First-principles data

NaAg₂SbO₄ (P2/c, #13), temperature: 300 | Boltzmann equation in PET-MAD, on a structure that the potential relaxed and DFT didn't | share of the lattice thermal conductivity that is tunnelling between modes at 300 K by the Boltzmann equation in a learned potential 24 % | share of the heat-carrying phonons' scattering that is by four-phonon collisions at 300 K by the Boltzmann equation in a learned potential 12 % | free path beyond which half of the heat is carried at 300 K by the Boltzmann equation in a learned potential 1.8 nm
PbPdF4 (I4/mcm), temperature: 300 | Boltzmann equation in PET-MAD, on a structure that the potential relaxed and DFT didn't | share of the lattice thermal conductivity that is tunnelling between modes at 300 K by the Boltzmann equation in a learned potential 17 % | share of the heat-carrying phonons' scattering that is by four-phonon collisions at 300 K by the Boltzmann equation in a learned potential 13 % | free path beyond which half of the heat is carried at 300 K by the Boltzmann equation in a learned potential 12.2 nm
Tl₂HfSe₃ (P2₁/m, #11), temperature: 300 | Boltzmann equation in PET-MAD, on a structure that the potential relaxed and DFT didn't | share of the lattice thermal conductivity that is tunnelling between modes at 300 K by the Boltzmann equation in a learned potential 14 % | share of the heat-carrying phonons' scattering that is by four-phonon collisions at 300 K by the Boltzmann equation in a learned potential 13 % | free path beyond which half of the heat is carried at 300 K by the Boltzmann equation in a learned potential 9.4 nm
tantalum dioxide (TaO₂) (P2₁/c, #14), temperature: 300 | Boltzmann equation in PET-MAD, on a structure that the potential relaxed and DFT didn't | share of the lattice thermal conductivity that is tunnelling between modes at 300 K by the Boltzmann equation in a learned potential 4 % | share of the heat-carrying phonons' scattering that is by four-phonon collisions at 300 K by the Boltzmann equation in a learned potential 4 % | free path beyond which half of the heat is carried at 300 K by the Boltzmann equation in a learned potential 20.2 nm
K3AgGe4 (Pmmn), temperature: 300 | Boltzmann equation in PET-MAD, on a structure that the potential relaxed and DFT didn't | share of the lattice thermal conductivity that is tunnelling between modes at 300 K by the Boltzmann equation in a learned potential 13 % | share of the heat-carrying phonons' scattering that is by four-phonon collisions at 300 K by the Boltzmann equation in a learned potential 10 % | free path beyond which half of the heat is carried at 300 K by the Boltzmann equation in a learned potential 12.6 nm
Ir₂Te₃ (Pbcn, #60), temperature: 300 | Boltzmann equation in PET-MAD, on a structure that the potential relaxed and DFT didn't | share of the lattice thermal conductivity that is tunnelling between modes at 300 K by the Boltzmann equation in a learned potential 1 % | share of the heat-carrying phonons' scattering that is by four-phonon collisions at 300 K by the Boltzmann equation in a learned potential 3 % | free path beyond which half of the heat is carried at 300 K by the Boltzmann equation in a learned potential 62.6 nm
barium hexafluoronickelate(IV) (BaNiF₆) (R3̄, #148), temperature: 300 | Boltzmann equation in PET-OMat, on a structure that the potential relaxed and DFT didn't | share of the lattice thermal conductivity that is tunnelling between modes at 300 K by the Boltzmann equation in a learned potential 8 % | share of the heat-carrying phonons' scattering that is by four-phonon collisions at 300 K by the Boltzmann equation in a learned potential 27 % | free path beyond which half of the heat is carried at 300 K by the Boltzmann equation in a learned potential 7.7 nm
RbScO2 (Pna21), temperature: 300 | Boltzmann equation in PET-MAD, on a structure that the potential relaxed and DFT didn't | share of the lattice thermal conductivity that is tunnelling between modes at 300 K by the Boltzmann equation in a learned potential 34 % | share of the heat-carrying phonons' scattering that is by four-phonon collisions at 300 K by the Boltzmann equation in a learned potential 19 % | free path beyond which half of the heat is carried at 300 K by the Boltzmann equation in a learned potential 2.6 nm
Cs₃CuTiS₄ (P2/c, #13), temperature: 300 | Boltzmann equation in PET-OMAD, on a structure that the potential relaxed and DFT didn't | share of the lattice thermal conductivity that is tunnelling between modes at 300 K by the Boltzmann equation in a learned potential 36 % | share of the heat-carrying phonons' scattering that is by four-phonon collisions at 300 K by the Boltzmann equation in a learned potential 21 % | free path beyond which half of the heat is carried at 300 K by the Boltzmann equation in a learned potential 1.8 nm
RbSbO₂ (C2/c, #15), temperature: 300 | Boltzmann equation in PET-MAD, on a structure that the potential relaxed and DFT didn't | share of the lattice thermal conductivity that is tunnelling between modes at 300 K by the Boltzmann equation in a learned potential 12 % | share of the heat-carrying phonons' scattering that is by four-phonon collisions at 300 K by the Boltzmann equation in a learned potential 21 % | free path beyond which half of the heat is carried at 300 K by the Boltzmann equation in a learned potential 8.8 nm
KZnAlN₂ (P3m1, #156), temperature: 300 | Boltzmann equation in PET-MAD, on a structure that the potential relaxed and DFT didn't | share of the lattice thermal conductivity that is tunnelling between modes at 300 K by the Boltzmann equation in a learned potential 1 % | share of the heat-carrying phonons' scattering that is by four-phonon collisions at 300 K by the Boltzmann equation in a learned potential 8 % | free path beyond which half of the heat is carried at 300 K by the Boltzmann equation in a learned potential 17.1 nm
SrLaBr5 (P21/c), temperature: 300 | Boltzmann equation in PET-MAD, on a structure that the potential relaxed and DFT didn't | share of the lattice thermal conductivity that is tunnelling between modes at 300 K by the Boltzmann equation in a learned potential 42 % | share of the heat-carrying phonons' scattering that is by four-phonon collisions at 300 K by the Boltzmann equation in a learned potential 10 % | free path beyond which half of the heat is carried at 300 K by the Boltzmann equation in a learned potential 9.3 nm
LiCaAlSb₂ (P3m1, #156), temperature: 300, grain: 50 | Boltzmann equation in PET-MAD, on a structure that the potential relaxed and DFT didn't | share of the lattice thermal conductivity that is tunnelling between modes at 300 K by the Boltzmann equation in a learned potential 1 % | share of the heat-carrying phonons' scattering that is by four-phonon collisions at 300 K by the Boltzmann equation in a learned potential 9 % | free path beyond which half of the heat is carried at 300 K by the Boltzmann equation in a learned potential 40.2 nm | mean lattice thermal conductivity in grains of 50 nm at 300 K by the Boltzmann equation in a learned potential 2.86 W/(m K)
AcBrCl₂ (Cmcm, #63), temperature: 300 | Boltzmann equation in PET-MAD, on a structure that the potential relaxed and DFT didn't | share of the lattice thermal conductivity that is tunnelling between modes at 300 K by the Boltzmann equation in a learned potential 7 % | share of the heat-carrying phonons' scattering that is by four-phonon collisions at 300 K by the Boltzmann equation in a learned potential 13 % | free path beyond which half of the heat is carried at 300 K by the Boltzmann equation in a learned potential 13.5 nm
SrBr2 (Fm-3m), temperature: 300 | Boltzmann equation in PET-MAD, on a structure that the potential relaxed and DFT didn't | share of the lattice thermal conductivity that is tunnelling between modes at 300 K by the Boltzmann equation in a learned potential 11 % | share of the heat-carrying phonons' scattering that is by four-phonon collisions at 300 K by the Boltzmann equation in a learned potential 11 % | free path beyond which half of the heat is carried at 300 K by the Boltzmann equation in a learned potential 8.0 nm
K₃Ag₃As₂ (R3̄m, #166), temperature: 300 | Boltzmann equation in PET-MAD, on a structure that the potential relaxed and DFT didn't | share of the lattice thermal conductivity that is tunnelling between modes at 300 K by the Boltzmann equation in a learned potential 20 % | share of the heat-carrying phonons' scattering that is by four-phonon collisions at 300 K by the Boltzmann equation in a learned potential 15 % | free path beyond which half of the heat is carried at 300 K by the Boltzmann equation in a learned potential 6.8 nm
Y₃AuSiSe₇ (P6₃, #173), temperature: 300 | Boltzmann equation in PET-MAD, on a structure that the potential relaxed and DFT didn't | share of the lattice thermal conductivity that is tunnelling between modes at 300 K by the Boltzmann equation in a learned potential 26 % | share of the heat-carrying phonons' scattering that is by four-phonon collisions at 300 K by the Boltzmann equation in a learned potential 7 % | free path beyond which half of the heat is carried at 300 K by the Boltzmann equation in a learned potential 15.3 nm | lattice thermal conductivity along a at 300 K by the Boltzmann equation in a learned potential 0.81 W/(m K) | lattice thermal conductivity along b at 300 K by the Boltzmann equation in a learned potential 0.81 W/(m K) | lattice thermal conductivity along c at 300 K by the Boltzmann equation in a learned potential 1.11 W/(m K)
RbMg₂BiTe (I4mm, #107), temperature: 300 | Boltzmann equation in PET-MAD, on a structure that the potential relaxed and DFT didn't | share of the lattice thermal conductivity that is tunnelling between modes at 300 K by the Boltzmann equation in a learned potential 5 % | share of the heat-carrying phonons' scattering that is by four-phonon collisions at 300 K by the Boltzmann equation in a learned potential 22 % | free path beyond which half of the heat is carried at 300 K by the Boltzmann equation in a learned potential 11.1 nm